Simulation summary

Compound; Space group; Case; Method; Result
Sr-Ag-In compound Sr₂Ag₃In; Cm, monoclinic; -; r²SCAN; ΔHf -0.34 eV per atom
Mn-Co-Al compound Mn₂Co₃Al; Cmmm, orthorhombic; -; r2SCAN+DMFT at 600 K with a fixed double counting; "relative change in resistivity for a tenfold reduction in the assumed scattering rate 6 %; thermoelectric power factor S²σ of the paramagnetic phase at 600 K from DMFT 1.6 μW/(cm K²); paramagnetic DMFT electronic thermal conductivity at 600 K 9.5 W/(m K)"
ordered Mg₀.₂₅Zn₀.₇₅Te; I4̄2m, tetragonal; -; strained cells' levels (r2SCAN, without spin-orbit coupling); deformation potential constant E1 for electrons 5.5 eV
HgIn₄P₄S; R3m, rhombohedral; temperature: 300, mass of: Hg, mass: 114.8; Boltzmann equation in r2SCAN, with Hg's mass set to 114.8; "coherence fraction κC/(κP + κC) at 300 K from r2SCAN BTE calculations with one element's mass modified 1.60 %; four-phonon scattering fraction for heat-carrying modes at 300 K from the Boltzmann transport equation with r2SCAN and an altered atomic mass for one element 26.5 %; mean free path Λ50 at which the normalized cumulative κ_lat reaches 0.5 (r²SCAN BTE, one element's mass modified, T = 300 K) 32.1 nm; lattice thermal conductivity along the a axis at 300 K from the Boltzmann transport equation in r2SCAN with the atomic mass of one element changed 6.34 W/(m K); b-direction κph at 300 K from the Peierls–Boltzmann equation at the r²SCAN level, with one element assigned a different atomic mass 6.34 W/(m K); c-axis lattice thermal conductivity at 300 K from the Boltzmann transport equation in r2SCAN with the atomic mass of one element altered 2.15 W/(m K)"
BeSnP₂ (beryllium tin phosphide); I4̄2d, tetragonal; carriers: holes, per-atom: 0.05; PBEsol; "SC transition temperature (hole-doped, 0.05 h⁺/atom) 0.0 K; superconducting transition temperature from anisotropic theory with 0.05 holes per atom 0.0 K; λep (hole-doped, 0.05 h⁺/atom) 0.27; logarithmically averaged phonon frequency ωln for hole doping of 0.05 per atom 29.6 meV"
CaBi2Te4; R-3m; -; HSEsol; "calculated minimum direct energy gap 1.20 eV; bandgap calculated with spin–orbit coupling (SOC) 0.11 eV; density ρ 6.83 g/cc; ΔE vs. competing phases 25 meV per atom"
ScCu4In; F-43m; -; r²SCAN; ΔHf -0.30 eV per atom
Ti8Rh7Al15; Imm2; -; r²SCAN; bulk modulus B0 159 GPa
Cu2GeTeSe2; Cmc21; gap: G0W0, wavelength: 248, thickness: 500; r2SCAN+rVV10; calculated Kane energy at the minimum direct band gap 4.10 eV
Sr-Pd-Zn compound SrPd₂Zn₂; I4/mmm, tetragonal; -; r²SCAN; net magnetization 0.00 μB per atom
La₃Ir₂O (lanthanum iridium oxide); C2/c, monoclinic; -; r²SCAN; volume per atom 23.8 Å^3/atom
YRu2Si2; I4/mmm; -; r²SCAN; net magnetization 0.00 μB per atom